| Formula | Space group | System | Theory | Remark | Result |
|---|---|---|---|---|---|
| K2FeGeTe4 | I-42m | Ga-on-Fe substitution (GaFe), 1 of 4 replaced | DFT (r2SCAN) | doubtful: the moment doesn't fit the electron count, so bands are partly filled on this k-mesh | total spin moment per cell 11.25 μ_B; maximum site-projected spin moment 3.500 μ_B |
| AgAuSn8 | P2/c | - | DFT (PBEsol) | - | E_f -0.07 eV/atom |
| Zr2PdAl | P4/mmm | Hf substituting for Zr, 1 in 16 | hybrid DFT (HSE06) | - | substitutional energy 0.16 eV |
| Al5PSb4 (11-20) surface | R3m | 4.3 Å thick film | PET-OMAD-S+D3(BJ) (machine-learned potential) | - | surface energy per unit area 0.76 J m-2 |
| BaSrIr2O6 | P3m1 | - | DFT (PBEsol) | - | E_f -1.66 eV/atom |
| CaY2Ru | P4/mmm | (110) surface, 12.0 Å film | HISS | doubtful | electronic density of states near the Fermi level (within about 0.2 eV) 0.809 states/eV per atom |
| Cd5ZnS6 | Pm | In-on-Cd substitution (InCd) (site 1 of 5), 1 of 20 replaced | DFT (LDA) | - | computed maximum bandgap in the neighbourhood of the Fermi energy 0.937 eV; computed energy gap between occupied and unoccupied states 0.000 eV |
| Rb2NaCrCl6 | Fm-3m | vanadium-on-Cr substitution, 1 of 4 replaced | PET-OMat-S+D3(BJ) (machine-learned potential) | - | substitutional energy -0.30 eV |
| Cd5ZnS2Se4 | P31m | - | MACE-MPA-0 (machine-learned potential) | - | frequency of the lowest Γ-point optical mode (negative values denote imaginary frequencies) 38.32 cm^-1 |
| Mg3IrCu (100) surface | Cmcm | 8.9 Å thick film | MS-B86bl | doubtful | electronic density of states near the Fermi level (within about 0.2 eV) 0.463 states/eV per atom |
| Pt3Cu2 (110) surface | P4/m | 17.2 Å thick film | r²SCAN+SOC | - | electronic density of states near the Fermi level (within about 0.2 eV) 0.890 states/eV per atom |
| wolframite indium tantalate | - | - | DSH | - | computed bandgap 6.17 eV |
| Ba4Hf2ZrTiS12 | I4mm | - | TM | - | hole effective mass (harmonic mean over directions) 0.599 m0 |
| PtAgCu3 | I4mm | neutral Ag-on-Pt antisite, 25-atom cell | DFT (r2SCAN) | doubtful | electronic density of states near the Fermi level (within about 0.4 eV) 0.345 states/eV per atom |
| Sr2Pt2Pd2P3 (100) surface | I-4m2 | 4.2 Å thick film | DFT (PBEsol) | - | vacuum work function 3.90 eV |
| ZrRh2 | - | (100) film, thickness of about 11 Å, with substitution of the outermost Rh by Pt | BEEF-vdW | - | electronic density of states near the Fermi level (within about 0.2 eV) 0.784 states/eV per atom |
| CoNiCuAl (110) surface | F-43m | 7.9 Å thick film | DFT (PBEsol) | - | surface energy per unit area 2.25 J m-2 |
| Cs2Tl3Cl5 (100) surface | C2/m | 6.7 Å thick film | PET-OMat-S (machine-learned potential) | - | surface energy per unit area 0.16 J m-2 |
| CoMn2TiO6 | R3 | - | N12 | - | maximum site-projected spin moment 2.999 μ_B |
| As4O2Se3S | Cm | - | HSE06+D3 | doubtful: the cell and its end members may not have kept one structure | As2OS2–As2OSe2 mixing energy (C2/m endmembers as reference) -0.583 meV/atom |
| Co3NiMn4 | Im-3m | - | AM05 | doubtful: it includes the strain energy of another functional's geometry | E_f 0.09 eV/atom |
| V11Mo (001) surface | Immm | 19.0 Å thick film | DFT (LDA) | - | vacuum work function 5.15 eV |
| Zr2TaGe2 | P4/mbm | (100) surface, 10.4 Å film | SevenNet-0 (machine-learned potential) | - | surface energy per unit area 2.19 J m-2 |
| Mg3ZnSn2O8 | Imm2 | neutral Sn interstitial, 28-atom cell, from the pure elements | r²SCAN+D3(BJ)-ATM | - | formation energy E_f 6.87 eV |